{"compound": "CaRh", "space_group": "#221", "method": "r2SCAN", "E_f [eV per atom]": -0.26}
{"compound": "Nb2Mn", "space_group": "I4/mmm", "method": "r2SCAN", "E_f [eV per atom]": 0.06}
{"compound": "Sc4Ni3Sn4", "space_group": "R3", "method": "r2SCAN", "E_f [eV per atom]": -0.35}
{"compound": "W3MoS8", "space_group": "P-6m2", "method": "r2SCAN+rVV10", "E_f [eV per atom]": -0.94}